First-principles data

Compound  Symmetry  Case  Functional  Remark  Result
tetragonal La₃Ta₂N₆  I4/mmm, tetragonal  r2SCAN structure  HSE06  -  (ρ₀λ)_a, constant mean free path 27.0 ×10⁻¹⁶ Ω m²; product of bulk resistivity and electron mean free path for current along c, with constant mean free path 4110 ×10⁻¹⁶ Ω m²; resistivity times electron mean free path (same λ for all states, from the directional mean of the conductivity) 40.4 ×10⁻¹⁶ Ω m²
A15 Nb₃Al  -  -  LAK  not checked against measurements; the lattice has imaginary phonons at 295 K in one or more functionals  ρλ at constant λ 7.38 ×10⁻¹⁶ Ω m²
tetragonal YC2  I4/mmm  -  r²SCAN  not checked against measurements  (ρ₀λ)_a, constant mean free path 12.6 ×10⁻¹⁶ Ω m²; product of bulk resistivity and electron mean free path for current along c, with constant mean free path 8.14 ×10⁻¹⁶ Ω m²; (ρ₀λ)_avg, average over transport directions, constant mean free path 10.6 ×10⁻¹⁶ Ω m²
orthorhombic Ni₃Sb  Pmmn, orthorhombic  with the a axis shorter than b  PBEsol  not checked against measurements  (ρ₀λ)_a, constant mean free path 6.80 ×10⁻¹⁶ Ω m²; ρ₀λ product along b (constant mean free path approximation) 11.8 ×10⁻¹⁶ Ω m²; product of bulk resistivity and electron mean free path for current along c, with constant mean free path 8.87 ×10⁻¹⁶ Ω m²; (ρ₀λ)_avg, average over transport directions, constant mean free path 8.70 ×10⁻¹⁶ Ω m²
CaPtAs  I41md  r2SCAN structure  LAK  -  (ρ₀λ)_a, constant mean free path 19.5 ×10⁻¹⁶ Ω m²; product of bulk resistivity and electron mean free path for current along c, with constant mean free path 48.6 ×10⁻¹⁶ Ω m²; resistivity times electron mean free path (same λ for all states, from the directional mean of the conductivity) 24.3 ×10⁻¹⁶ Ω m²
L21 Ni₂VGa  -  r2SCAN structure  r²SCAN  the lattice has imaginary phonons at 295 K in one or more functionals  ρλ at constant λ 11.1 ×10⁻¹⁶ Ω m²
orthorhombic LaNi₅P₃  Cmcm, orthorhombic  r2SCAN structure, axes a < c < b  r2SCAN + spin-orbit coupling  -  (ρ₀λ)_a, constant mean free path 14.6 ×10⁻¹⁶ Ω m²; ρ₀λ product along b (constant mean free path approximation) 21.4 ×10⁻¹⁶ Ω m²; product of bulk resistivity and electron mean free path for current along c, with constant mean free path 22.0 ×10⁻¹⁶ Ω m²; resistivity times electron mean free path (same λ for all states, from the directional mean of the conductivity) 18.7 ×10⁻¹⁶ Ω m²
trigonal Ni₂In₃  P3̄m1, trigonal  -  TASK  not checked against measurements  (ρ₀λ)_a, constant mean free path 13.1 ×10⁻¹⁶ Ω m²; product of bulk resistivity and electron mean free path for current along c, with constant mean free path 20.1 ×10⁻¹⁶ Ω m²; (ρ₀λ)_avg, average over transport directions, constant mean free path 14.8 ×10⁻¹⁶ Ω m²
cubic Sc₃TlC  Pm3̄m, cubic  r2SCAN structure  r2SCAN + spin-orbit coupling  its Fermi surface is small, so slight doping could change this greatly  ρλ at constant λ 432 ×10⁻¹⁶ Ω m²
Nb5Si3  I4/mcm  r2SCAN structure  LAK  -  (ρ₀λ)_a, constant mean free path 18.2 ×10⁻¹⁶ Ω m²; product of bulk resistivity and electron mean free path for current along c, with constant mean free path 16.9 ×10⁻¹⁶ Ω m²; resistivity times electron mean free path (same λ for all states, from the directional mean of the conductivity) 17.8 ×10⁻¹⁶ Ω m²
hexagonal Ni₃Sn  -  r2SCAN structure  PBEsol  -  (ρ₀λ)_a, constant mean free path 19.6 ×10⁻¹⁶ Ω m²; product of bulk resistivity and electron mean free path for current along c, with constant mean free path 7.40 ×10⁻¹⁶ Ω m²; resistivity times electron mean free path (same λ for all states, from the directional mean of the conductivity) 12.7 ×10⁻¹⁶ Ω m²
orthorhombic LaPtAl  Pnma, orthorhombic  r2SCAN structure, axes b < a < c  r2SCAN + spin-orbit coupling  -  (ρ₀λ)_a, constant mean free path 26.3 ×10⁻¹⁶ Ω m²; ρ₀λ product along b (constant mean free path approximation) 31.7 ×10⁻¹⁶ Ω m²; product of bulk resistivity and electron mean free path for current along c, with constant mean free path 52.5 ×10⁻¹⁶ Ω m²; resistivity times electron mean free path (same λ for all states, from the directional mean of the conductivity) 33.8 ×10⁻¹⁶ Ω m²
hexagonal Cu₃Sn  P6₃/mmc, hexagonal  -  HSE06  not checked against measurements  (ρ₀λ)_a, constant mean free path 10.1 ×10⁻¹⁶ Ω m²; product of bulk resistivity and electron mean free path for current along c, with constant mean free path 9.84 ×10⁻¹⁶ Ω m²; (ρ₀λ)_avg, average over transport directions, constant mean free path 9.98 ×10⁻¹⁶ Ω m²
tetragonal Mg₂Ir₅BeB₂  P4/mbm, tetragonal  r2SCAN structure  r²SCAN  -  (ρ₀λ)_a, constant mean free path 21.1 ×10⁻¹⁶ Ω m²; product of bulk resistivity and electron mean free path for current along c, with constant mean free path 6.66 ×10⁻¹⁶ Ω m²; resistivity times electron mean free path (same λ for all states, from the directional mean of the conductivity) 12.2 ×10⁻¹⁶ Ω m²
Heusler Ni₂TiIn  -  r2SCAN structure  PBEsol  the lattice has imaginary phonons at 295 K in one or more functionals  ρλ at constant λ 10.4 ×10⁻¹⁶ Ω m²
Zr5Pb3Te  P63/mcm  r2SCAN structure  r2SCAN + spin-orbit coupling  -  (ρ₀λ)_a, constant mean free path 61.7 ×10⁻¹⁶ Ω m²; product of bulk resistivity and electron mean free path for current along c, with constant mean free path 32.9 ×10⁻¹⁶ Ω m²; resistivity times electron mean free path (same λ for all states, from the directional mean of the conductivity) 47.8 ×10⁻¹⁶ Ω m²
monoclinic AgMo₆Te₆  C2/m, monoclinic  r2SCAN structure, axes b < c < a  r2SCAN + spin-orbit coupling  without dispersion, so weakly bound layers or chains may lie too far apart  resistivity times electron mean free path (same λ for all states, from the directional mean of the conductivity) 70.7 ×10⁻¹⁶ Ω m²
orthorhombic SrAuCd  Pnma, orthorhombic  r2SCAN structure, axes b < a < c  LAK  -  (ρ₀λ)_a, constant mean free path 22.0 ×10⁻¹⁶ Ω m²; ρ₀λ product along b (constant mean free path approximation) 14.8 ×10⁻¹⁶ Ω m²; product of bulk resistivity and electron mean free path for current along c, with constant mean free path 22.4 ×10⁻¹⁶ Ω m²; resistivity times electron mean free path (same λ for all states, from the directional mean of the conductivity) 19.0 ×10⁻¹⁶ Ω m²
orthorhombic Mo₂Ni₆P₃  Pmmn, orthorhombic  r2SCAN structure, axes a < c < b  LAK  -  (ρ₀λ)_a, constant mean free path 17.1 ×10⁻¹⁶ Ω m²; ρ₀λ product along b (constant mean free path approximation) 29.0 ×10⁻¹⁶ Ω m²; product of bulk resistivity and electron mean free path for current along c, with constant mean free path 24.0 ×10⁻¹⁶ Ω m²; resistivity times electron mean free path (same λ for all states, from the directional mean of the conductivity) 22.3 ×10⁻¹⁶ Ω m²
Nb5Cu4Si4  I4/m  r2SCAN structure  r2SCAN + spin-orbit coupling  -  (ρ₀λ)_a, constant mean free path 32.5 ×10⁻¹⁶ Ω m²; product of bulk resistivity and electron mean free path for current along c, with constant mean free path 23.6 ×10⁻¹⁶ Ω m²; resistivity times electron mean free path (same λ for all states, from the directional mean of the conductivity) 28.8 ×10⁻¹⁶ Ω m²
ScNiP  Pnma  r2SCAN structure, axes b < a < c  PBEsol  its Fermi surface is small, so slight doping could change this greatly  (ρ₀λ)_a, constant mean free path 318 ×10⁻¹⁶ Ω m²; ρ₀λ product along b (constant mean free path approximation) 132 ×10⁻¹⁶ Ω m²; product of bulk resistivity and electron mean free path for current along c, with constant mean free path 254 ×10⁻¹⁶ Ω m²; resistivity times electron mean free path (same λ for all states, from the directional mean of the conductivity) 205 ×10⁻¹⁶ Ω m²
YPtAs  P63/mmc  r2SCAN structure  r2SCAN + spin-orbit coupling  -  (ρ₀λ)_a, constant mean free path 41.3 ×10⁻¹⁶ Ω m²; product of bulk resistivity and electron mean free path for current along c, with constant mean free path 20.8 ×10⁻¹⁶ Ω m²; resistivity times electron mean free path (same λ for all states, from the directional mean of the conductivity) 31.1 ×10⁻¹⁶ Ω m²
tetragonal Ta₅Ge₃  I4/mcm, tetragonal  r2SCAN structure  PBEsol  -  (ρ₀λ)_a, constant mean free path 26.7 ×10⁻¹⁶ Ω m²; product of bulk resistivity and electron mean free path for current along c, with constant mean free path 22.3 ×10⁻¹⁶ Ω m²; resistivity times electron mean free path (same λ for all states, from the directional mean of the conductivity) 25.0 ×10⁻¹⁶ Ω m²
tetragonal Ca₇Ni₄Sn₁₃  P4/m, tetragonal  r2SCAN structure  LAK  -  (ρ₀λ)_a, constant mean free path 50.2 ×10⁻¹⁶ Ω m²; product of bulk resistivity and electron mean free path for current along c, with constant mean free path 15.8 ×10⁻¹⁶ Ω m²; resistivity times electron mean free path (same λ for all states, from the directional mean of the conductivity) 29.1 ×10⁻¹⁶ Ω m²
cubic LuRh₃C  Pm3̄m, cubic  r2SCAN structure  LAK  -  ρλ at constant λ 99.9 ×10⁻¹⁶ Ω m²
orthorhombic Na₂In  C222₁, orthorhombic  r2SCAN structure, axes a < c < b  HSE06  its Fermi surface is small, so slight doping could change this greatly  (ρ₀λ)_a, constant mean free path 308 ×10⁻¹⁶ Ω m²; ρ₀λ product along b (constant mean free path approximation) 422 ×10⁻¹⁶ Ω m²; product of bulk resistivity and electron mean free path for current along c, with constant mean free path 272 ×10⁻¹⁶ Ω m²; resistivity times electron mean free path (same λ for all states, from the directional mean of the conductivity) 323 ×10⁻¹⁶ Ω m²
Zr5CdPb3  P63/mcm  r2SCAN structure  HSE06  -  (ρ₀λ)_a, constant mean free path 47.0 ×10⁻¹⁶ Ω m²; product of bulk resistivity and electron mean free path for current along c, with constant mean free path 11.9 ×10⁻¹⁶ Ω m²; resistivity times electron mean free path (same λ for all states, from the directional mean of the conductivity) 23.7 ×10⁻¹⁶ Ω m²
CaIr2B2  Fddd  r2SCAN structure, axes a < b < c  PBEsol  -  (ρ₀λ)_a, constant mean free path 46.5 ×10⁻¹⁶ Ω m²; ρ₀λ product along b (constant mean free path approximation) 26.5 ×10⁻¹⁶ Ω m²; product of bulk resistivity and electron mean free path for current along c, with constant mean free path 59.2 ×10⁻¹⁶ Ω m²; resistivity times electron mean free path (same λ for all states, from the directional mean of the conductivity) 39.4 ×10⁻¹⁶ Ω m²
cubic LuGa₃  Pm3̄m, cubic  -  r²SCAN  not checked against measurements  ρλ at constant λ 9.11 ×10⁻¹⁶ Ω m²
orthorhombic ScRuSi  -  r2SCAN structure, axes b < a < c  r²SCAN  -  (ρ₀λ)_a, constant mean free path 24.1 ×10⁻¹⁶ Ω m²; ρ₀λ product along b (constant mean free path approximation) 9.78 ×10⁻¹⁶ Ω m²; product of bulk resistivity and electron mean free path for current along c, with constant mean free path 13.0 ×10⁻¹⁶ Ω m²; resistivity times electron mean free path (same λ for all states, from the directional mean of the conductivity) 13.6 ×10⁻¹⁶ Ω m²
cubic RbTe₂O₆  Fd3̄m, cubic  r2SCAN structure  HSE06  its Fermi surface is small, so slight doping could change this greatly  ρλ at constant λ 162 ×10⁻¹⁶ Ω m²
B2 AuCd  Pm-3m  r2SCAN structure  PBEsol  the lattice has imaginary phonons at 295 K in one or more functionals  ρλ at constant λ 9.27 ×10⁻¹⁶ Ω m²